r2SCAN+rVV10 with HSE06 band edges run on ZnV2O6(001) on a monoclinic BiVO4(110) substrate finished: hole barrier from the film into the substrate = -0.0332 eV, electron barrier from the substrate into the film = 0.412 eV
r2SCAN+rVV10 with HSE06 band edges run on CaFI/HfNI vdW heterojunction (remark: this method failed a lab check: barrier for holes) finished: hole barrier from the bottom layer into the top layer = 1.81 eV
r2SCAN+rVV10 run on two-layer WSSe slab (remark: this method failed a lab check: work of separation) finished: work of adhesion (Wad) = 0.356 J m⁻²
HSE06 with spin-orbit coupling where it matters, at 300 K run on Sn2Ba3S7 (P21/c, No. 14) finished: HSE06 electron DOS mass = 1.78 m_0
r2SCAN+rVV10 run on IrGe(011)/HoHg(100), coincidence cell 2 finished: ideal work of separation (W_sep) = 3.92 J m⁻², smallest cross-interface atomic separation = 2.74 Å, Φ(film) − Φ(substrate) = 1.41 eV
r2SCAN+rVV10 with HSE06 band edges run on RbHgF3(100) on a SrZnO2(101) substrate finished: hole barrier from the film into the substrate = -1.05 eV, electron barrier from the substrate into the film = -2.68 eV
r2SCAN+rVV10 run on Fm-3m SnTe(100) on I41/amd TbVO4(110) finished: ideal work of separation (W_sep) = 0.422 J m⁻², smallest cross-interface atomic separation = 2.30 Å, interface dipole Δ = -0.682 eV
r2SCAN+rVV10 with HSE06 band edges run on Sb2AsS2(20-1) on a Ge(110) substrate finished: hole barrier from the film into the substrate = -0.155 eV, electron barrier from the substrate into the film = -0.220 eV